DFT results

Compound & Symmetry & System & Functional & Remark & Result \\
\hline
Si(111) surface with every top-layer Si capped by one OH, after 0.9 OH per nm² are exchanged for F & - & reaction OH(surface) + 1/2 F2(g) → F(surface) + 1/2 O2(g) + 1/2 H2(g), 1.15 nm² cell & rev-vdW-DF2//r2SCAN+rVV10 & r2SCAN+rVV10 missed its lab check on metals & mean energy of reaction for building up this coverage from zero -0.58 eV \\
bare Ru(0001) & - & band of the Ru-F stretch of F bonded to Ru and W (mixed with the skeletal bend at W bonded to five F and three Ru; one mode per cell) at the reacting site after the step WF6 → WF5* + F*, 1.0 nm² cell & GGA-PBEsol & such values missed their lab check in r2SCAN+rVV10; the product may have lower forms & harmonic normal-mode frequency 313 cm-1 \\
TiSi2 & Fddd & randomly placed Ta atoms on Ti sites, 6.2 per 100 lattice sites, or 19% of the Ti sites & LDA on PBEsol geometries & - & electronic density of states at the Fermi energy, N(E$_F$) 0.29 states/(eV atom) \\
monoclinic Ga$_2$O$_3$ & - & Pt at the Ga position, charge 0, spin 1/2, on the Ga site with 6 O at a mean 2.00 Å, about C1 symmetry, nucleus: Ga with 6 O at 1.94 to 2.06 Å, 3.1 Å from the atom with the most spin & HSE06 hybrid DFT & the isotropic part lacks core polarization & isotropic hyperfine parameter a(⁶⁹Ga) -15.1 MHz; dipolar hyperfine coupling T(⁶⁹Ga) (A∥ = A$_{iso}$ + 2T) 0.45 MHz \\
RhSi & Pnma & Cl trapped at a vacancy of Rh & r2SCAN meta-GGA & not checked against measurements & log10 of the vacancy-to-host-atom ratio at which half of the chlorine is trapped at 100 °C -51.2; log10 of the vacancy-to-host-atom ratio at which half of the chlorine is trapped at 400 °C -28.4; log10 of the vacancy-to-host-atom ratio at which half of the chlorine is trapped at 800 °C -17.8 \\
amorphous phase of Ti$_{48}$Al$_{12}$C$_{40}$ & - & melt-quenched & GGA-PBEsol & some light atoms bonded to each other; a learned potential made the glass & Fermi-level density of states 0.52 states/(eV atom) \\
CH3CH2O adsorbed on Mo(110) precovered with 4.5 N(CH3)2 per nm² & - & 1.12 nm² cell & r2SCAN+rVV10//rev-vdW-DF2 & the same calculation in rev-vdW-DF2 missed its lab check on clean surfaces; the layer rearranges into a higher form than its reference, and a lower one may exist & formation energy relative to CH$_4$(g), H$_2$O(g) and H$_2$(g) 0.47 eV; E$_{ads}$ − E$_{ads}$(clean surface), positive if weaker 0.61 eV \\
O-deficient antipolar orthorhombic (Pbca) ZrO$_2$ with 1.56% of the O sites vacant, uncompensated & - & clamped to the polar phase's (001) plane at 0% biaxial strain, in its own lowest orientation, Zr32O63 cell & DFT-LDA & not checked against measurements & shortest pseudocubic lattice parameter 4.988 Å; pseudocubic lattice parameter b$_{pc}$, with a$_{pc}$ ≤ b$_{pc}$ ≤ c$_{pc}$ 5.016 Å; largest pseudocubic lattice parameter 5.213 Å \\
subsurface O_i in Ir(111) & - & the most weakly bound atom of an adsorbed layer of 15.5 O atoms/nm² (9 per cell), with the others left on the surface, most stable site 2.15 to 4.3 Å deep & BEEF-vdW on rescaled rev-vdW-DF2 geometries & the same calculation in rev-vdW-DF2 missed its lab check on pure metals; reference state: metastable, as a structure with a displaced host atom lies lower & energy referenced to oxygen adsorbed on the surface 2.02 eV \\
alpha-quartz GeO$_2$ & P3$_1$21 & Hf at the Ge position next to interstitial H, charge +1, atom: Ge with 4 O at 1.72 to 1.83 Å, 2.3 Å from the defect & r2SCAN meta-GGA & - & QTAIM atomic charge of Ge in the ground state 2.50 e; change in Ge Bader charge relative to the perfect crystal -0.02 e \\
α-WB & I4$_1$/amd & - & r2SCAN meta-GGA & not checked against measurements & Sharvin conductance per unit area through the (001) plane 0.567 ×10¹⁵ S/m²; Sharvin conductance per unit area through the (100) plane 0.781 ×10¹⁵ S/m²; Sharvin conductance per unit area through the (110) plane 0.753 ×10¹⁵ S/m²; Sharvin conductance per unit area through the (101) plane 0.777 ×10¹⁵ S/m²; Sharvin conductance per unit area through the (111) plane 0.752 ×10¹⁵ S/m²; orientation-averaged ballistic conductance per unit area 0.715 ×10¹⁵ S/m² \\
hydroxylated α-Al$_2$O$_3$(0001) slab carrying 15.3 bridging OH groups per square nanometre & - & reaction O-SiHCl2* + H2O → O-SiHCl(OH)* + HCl (co-reactant's ligand exchange; following O-H* + SiHCl3 → O-SiHCl2* + HCl; the grafted Si is bonded to one O of the surface), 1.37 nm² cell & RPBE//r2SCAN+rVV10 & r2SCAN+rVV10 missed its lab check on barriers & E(TS) − E(adsorbed reactants) 0.61 eV; TS energy relative to isolated reactants 0.38 eV; backward barrier from an intermediate 0.43 eV; overall E$_a$ (max. rise from any state to a later state, incl. desorption) 0.61 eV \\
an O vacancy near the interface of amorphous Al2O3 on ZnO(11-20) & - & 2.1 Å into the amorphous Al2O3 from interface 1, at a site bonded to 3 Al & TASK & one site in one model; one charge is only metastable; not converged with the cell's size; a charge may be bound only by the small cell; a lower structure may be missing; the same calculation in HSE06 missed its lab check & ε(+2/+1) − E$_{VBM}$, ZnO 4.03 eV \\
wurtzite AlN & P63mc & C on N's site next to a vacancy of Al, net spin 1 μB at charge -1 and 0 μB at charge -2 & r2SCAN meta-GGA & one charge is never the lowest (negative U); such values missed their lab check & PL band width W(0 K) for electron capture by the -1 state 0.49 eV; emission bandwidth at 0 K for hole capture by a center of charge -2 0.42 eV \\
Al2O3 on In0.5Ga0.5As(110) & - & added F atom (bonded to 1 Ga at 1.92 Å; 2.9 Å into the In0.5Ga0.5As from the interface) at an As dangling bond (backed by two Ga and one In) with added F (charge -2; 1.7 Å into the In0.5Ga0.5As from the interface) in a stack & r2SCAN ΔSCF on HSE06 geometries & atoms' shifts narrowly missed their lab check; one small model of the interface; the alloy is an ordered stand-in; the passivant doesn't stay bonded at the defect; the defect has rebonded away from its first site & fluorine 1s core-electron binding energy (ref. In$_{0.5}$Ga$_{0.5}$As VBM, single-line experimental calibration) 683.11 eV \\
the gas-phase dissociative ionization e⁻ + TeCl(OSiMe3) → Te(OSiMe3) + Cl⁺ + 2 e⁻ & - & - & r2SCAN-D4//ωB97X-D3(BJ) & not checked against measurements & thermochemical onset at 0 K 15.76 eV \\
amorphous InZnO_x (In/Zn = 1/5) & - & O atom (bonded to 1 In and 3 Zn; 3.51 Å from the defect) at an O vacancy holding two H (charge +2; as one H on metal and a hydroxyl; the missing O was bonded to 2 In and 2 Zn; nearest metals Zn at 1.9 Å, Zn at 1.9 Å, In at 2.6 Å, In at 2.9 Å and Zn at 3.3 Å) & HSE06 on r2SCAN geometries & such values missed their lab check; a learned potential made the glass; the sign means little, as η is near 1 & C_Q(¹⁷O) -2.49 MHz \\
zinc blende GaAs & - & Ir at the Ga position, charge +1, spin 1/2, about C3v symmetry, nucleus: Ir with 4 As at 2.38 to 2.40 Å, part of the defect and with the most spin & r2SCAN on HSE06 geometries & sensitive to the k-mesh & atomic spin population (Voronoi partitioning) 0.414 electrons \\
(101) face of α-cristobalite (SiO$_2$) bearing 4.9 single silanols (≡Si–OH) per square nanometre & - & reaction O-W(NtBu)2(NMe2)* + H2O → O-W(NtBu)(NHtBu)(NMe2)(OH)* (addition across a double bond; following O-H* + W(NtBu)2(NMe2)2 → O-W(NtBu)2(NMe2)* + HNMe2; the grafted W is bonded to one O of the surface), 1.63 nm² cell & r2SCAN+rVV10 & charges from the smooth valence density & Q$_{Bader}$ (gas-derived atoms, transition state) 0.03 e; net Bader charge on the gas-derived atoms with the products adsorbed 0.06 e \\
non-crystalline In–Ga–Zn oxide with [In]:[Ga]:[Zn] = 5:1:6 & - & O vacancy holding two H (charge 0) & r2SCAN meta-GGA & not checked against measurements; a learned potential made the glass; with the core hole its sign may differ; some sites include a lasting rearrangement of the glass & average over 6 defect sites of the mean initial-state O 1s core-level binding-energy shift of O atoms within 4 Å of the defect, relative to the same atoms without the defect -0.06 eV; lowest of 6 per-site averages of the initial-state O 1s XPS binding energy shift for oxygen within 4 Å of the defect, with respect to the same atoms in its absence -0.21 eV; initial-state O 1s binding energy shift (averaged over O atoms within 4 Å of the defect, relative to the same atoms in the defect-free structure, maximum of 6 sites) 0.03 eV; 1σ of the initial-state O 1s ΔBE across 6 sites (mean over O within 4 Å of the defect, vs. the same atoms without the defect) 0.09 eV \\
HfZrO4 & P21 & Br on O's site, an ordered alloy, on the 2a site with 2 Zr + 1 Hf + 1 O neighbours at a mean 2.21 Å, with the pure elements as reservoirs & HSE06 hybrid DFT & not checked against measurements & formation energy with the Fermi level at midgap 5.74 eV; preferred defect charge q with the electron chemical potential at mid-gap 1 e; formation energy (charge +1, Fermi level at VBM) 2.87 eV; formation energy (charge 0, Fermi level at VBM) 7.87 eV \\
non-crystalline In–Ga–Zn oxide with [In]:[Ga]:[Zn] = 2:3:1 & - & Zn atom (neighbours O at 1.96, 2.03, 2.03 and 2.09 Å; nearest metal Zn at 2.71 Å; 3.99 Å from the defect) at an O vacancy (charge +2; the missing O was bonded to 1 In and 2 Ga; nearest metals In at 2.0 Å, Ga at 2.3 Å, Ga at 2.5 Å, Ga at 3.5 Å and Ga at 3.7 Å) & r2SCAN meta-GGA & not checked against measurements; a learned potential made the glass; includes a lasting rearrangement of the glass; without the cell's charged background, about 0.2 eV higher per unit of positive charge; with the core hole its sign may differ & initial-state Zn 1s binding energy relative to the average for zinc in the defect-free film 0.85 eV; initial-state ΔBE(Zn 1s) vs. the same atom without the defect 0.43 eV \\
bare anatase TiO2(101) & - & reaction AlMe2(OiPr) → AlMe(OiPr)* + Me* (dissociative adsorption), 1.16 nm² cell & r2SCAN+rVV10 & charges from the smooth valence density & Q$_{Bader}$ (gas-derived atoms, transition state) 0.44 e; net Bader charge on the gas-derived atoms with the products adsorbed 0.56 e \\
antiferrodistortive SrTiO$_3$ & - & Au at the Ti position, charge 0, spin 1/2, about C1 symmetry, nucleus: O with 1 Au at 1.98 Å, 1 Ti at 2.00 Å and 3 Sr at 2.59 to 2.84 Å, 1.98 Å from the atom with the most spin, mean of 2 alike & r2SCAN on HSE06 geometries & this charge is never the stable one; some of the distortion may be the host's own; in a test radical the isotropic part was over 25% off the all-electron value & isotropic ¹⁷O HFCC -13.7 MHz; ¹⁷O anisotropic hfi parameter (A∥ − a)/2 -4.68 MHz \\